First-principles data

When Zn6Se3TeS2 (P2) is calculated with PBE+D3(BJ) (remark: doubtful: it includes the strain energy of another functional's geometry), the energy of mixing from Zn2SeTe and Zn2SeS in the P2 structure is 14.28 meV/atom.